Calculated properties

Task: estimate the DFT-PBEsol result for HgZnSe2 [P3m1] (+4.5% shear strain between [11-20] and [1-100]).
Answer: strain energy per atom 2.669 meV atom⁻¹ and shear stress component 0.757 GPa

Task: estimate the PET-OMat-S (machine-learned potential) result for Cu2MnSn [Cmcm] (-2.25% biaxial strain in the (100) plane, other dimensions held).
Answer: strain energy per atom 11.46 meV atom⁻¹ and mean in-plane normal stress in the tension-positive convention -5.756 GPa

Task: estimate the DFT-r2SCAN result for InGaAs2 [P3m1] (-1.6% biaxial strain in the (0001) plane).
Answer: strain energy per atom 5.898 meV atom⁻¹ and mean in-plane normal stress in the tension-positive convention -2.372 GPa

Q: What does DFT-PBE give for SnSiGe2 [I-42d] (biaxial ε∥ = -2%, (001) plane)?
A: The strain energy per atom is 7.118 meV atom⁻¹ and the mean in-plane normal stress in the tension-positive convention is -2.283 GPa.

Task: estimate the PET-OMat-S (machine-learned potential) result for FeNiSi2 (iron nickel silicide) [Pmn21] (biaxial ε∥ = -4.5%, (001) plane).
Answer: strain energy per atom 51.48 meV atom⁻¹ and mean in-plane normal stress in the tension-positive convention -16.01 GPa

Task: estimate the DFT-PBE result for InGaAl2O6 [Cm] (+1% biaxial strain in the (001) plane).
Answer: strain energy per atom 1.431 meV atom⁻¹ and mean in-plane normal stress in the tension-positive convention 2.325 GPa

Q: What does CHGNet 0.3.0 (machine-learned potential) give for Ta2O5 [Cmmm] (+1% uniaxial strain along [010])?
A: The strain energy per atom is 0.827 meV atom⁻¹ and the uniaxial stress (+ tensile, − compressive) is 2.076 GPa.

Task: estimate the PET-OMat-S (machine-learned potential) result for ZnCd3O4 (zinc cadmium oxide) [P-43m] (biaxial ε∥ = +1%, (111) plane).
Answer: strain energy per atom 1.470 meV atom⁻¹ and mean in-plane normal stress in the tension-positive convention 1.513 GPa